DFT results

r2SCAN+rVV10 gives the reaction [C8H20NSi]* + HfCp(NMe2)3 → NMe2* + [C8H20NSi]Hf(C5H5)(NMe2)2* (HfCp(NMe2)3 = (cyclopentadienyl)tris(dimethylamido)hafnium) at a full inhibitor layer of butyl(dimethylamino)dimethylsilane (bound by SiMe2(nBu)(NMe2) → SiC8H20N* + ½ H2; 2.0 per nm²), less one molecule per cell, on W (110), bare (1.48 nm² cell) an atoms-in-molecules (AIM) charge of the reacting W atom at the transition state of 0.42 e and an atoms-in-molecules (AIM) charge of the reacting Hf atom at the transition state of 2.22 e.